Computed values

* KAuCd2 (space group R3m): vdW-DF3-opt2 net moment 0.00 μB/atom
* Sr2PdSi3 (space group P6/mmm): DFT (r2SCAN) net moment 0.00 μB/atom
* Cu2ZnSiS4 (space group Pc): DFT (r2SCAN) net moment 0.00 μB/atom
* KSrN4 (space group C2/m): r2SCAN+rVV10 net moment 0.00 μB/atom
* BaCu2Te2 (space group Pnma): DFT (r2SCAN) net moment 0.00 μB/atom
* Mg2SnF6 (space group P-31m): r2SCAN+rVV10 net moment 0.00 μB/atom
* CdMoN2 (space group P6_3mc): r2SCANh net moment 0.00 μB/atom
* Ba2Pt (space group R-3m): DFT (r2SCAN) net moment 0.00 μB/atom
* LiPt (space group P-6m2): r2SCAN+rVV10 net moment 0.00 μB/atom
* Hf4SiN3 (space group P6_3/mmc): DFT (r2SCAN) net moment 0.00 μB/atom
* NiIn2GeO6 (space group P2_1/c): r2SCAN+U net moment 0.00 μB/atom
* LaSe2 (space group Immm): r2SCAN+rVV10 net moment 0.00 μB/atom